{"compound": "α-Ga2O3:Nb (R-3c) with 1.56% of Ga replaced by Nb (6.5 × 10^20 cm^-3)", "system": "periodic array of neutral dopants, at the undoped r2SCAN lattice, site symmetry 3", "method": "r²SCAN", "remark": "not checked against measurements", "avg. NN bond length at the Nb atom [Å]": 2.103, "shortest nearest-neighbour bond length at the niobium atom [Å]": 2.060, "d_max(Nb–NN) [Å]": 2.145, "shift of Nb away from its nominal lattice site [Å]": 0.00, "total moment μ_tot per dopant [μ_B]": 1.89, "average first-shell distance around the replaced atom in the undoped lattice [Å]": 1.999}